At the optB88-vdW//rev-vdW-DF2 level, RhCl(PF$_3$)(ads) → RhCl(ads) + PF$_3$(ads) on Rh(100) (remark: the same calculation in rev-vdW-DF2 missed its lab check; an earlier saddle may be higher) shows an activation barrier from the adsorbed reactant of 0.14 eV.

At the optB88-vdW//rev-vdW-DF2 level, RuF5* → RuF4* + F* on Ru(0001) already carrying 4.9 × 10¹⁴ C2H5/cm² (surface cell area 1.02 nm²) (remark: the same calculation in rev-vdW-DF2 missed its lab check on clean surfaces' barriers; the layer rearranges into a higher form than its reference, and a lower one may exist; the layer has a lower arrangement that the search missed; the search may have missed a lower arrangement of the layer; further bonds break past the saddle) shows an activation barrier from the adsorbed reactant of 0.23 eV.

At the r2SCAN+rVV10//rev-vdW-DF2 level, the reaction CH2CC* → CHCC* + H* on Si/Ti-terminated Ti5Si3(0001) (remark: the same calculation in rev-vdW-DF2 missed its lab check; run without spin, with rev-vdW-DF2's change with spin added; the program warned about an electronic state) shows an activation barrier from the adsorbed reactant of 0.99 eV.

According to optB88-vdW//rev-vdW-DF2, MoO$_2$Cl$_2$* dissociation into MoOCl$_2$* and O* on Si-terminated Mo$_3$Si(110) with 14.8 preadsorbed H atoms per nm² (supercell area of 1.35 nm²) (remark: the same calculation in rev-vdW-DF2 missed its lab check on clean surfaces' barriers; the layer rearranges into a higher form than its reference, and a lower one may exist; an adsorbed state may be short-lived; a lower path, on which other bonds change too, may exist) has an activation barrier from the adsorbed reactant of 0.93 eV.

At the rev-vdW-DF2 level, the dissociation of adsorbed IrF$_6$ into adsorbed IrF$_5$ and F on C$_2$H$_5$-precovered Ir(111) (4.8 C$_2$H$_5$ per nm²) (supercell area of 1.03 nm²) (remark: this method missed its lab check on clean surfaces' barriers) shows an activation barrier from the adsorbed reactant of 0.68 eV, an energy of the transition state relative to the gas-phase reactant of -1.70 eV and an energy of the transition state less that on the clean surface, both relative to the gas of 0.47 eV.

At the optB88-vdW//rev-vdW-DF2 level, H transfer from adsorbed CH$_2$C to the Ni/Si-terminated NiSi(010) surface (unit cell with b < a < c) to give CHC* and H* (remark: the same calculation in rev-vdW-DF2 missed its lab check) shows an activation barrier from the adsorbed reactant of 1.46 eV.

At the rev-vdW-DF2 level, the reaction Co(tmeda)Cl2* → CoCl2* + tmeda* on Co/Si-terminated CoSi2(110) (tmeda: tetramethylethylenediamine) (remark: this method missed its lab check; the path may rise further; only an estimate, as no saddle converged) shows an activation barrier from the adsorbed reactant of 0.72 eV and an energy of the transition state relative to the gas-phase reactant of -1.73 eV.

At the r2SCAN+rVV10//rev-vdW-DF2 level, the reaction AlH2(EtCp)* → AlH2* + (EtCp)* on Al/Co-terminated CoAl(110) (remark: the same calculation in rev-vdW-DF2 missed its lab check; an adsorbate's ring lies on the surface, and has nearly left its metal; the saddle has no imaginary mode on a rigid slab; the energy of spin polarization is rev-vdW-DF2's; the slab's lower magnetic state isn't used) shows an activation barrier from the adsorbed reactant of 0.72 eV.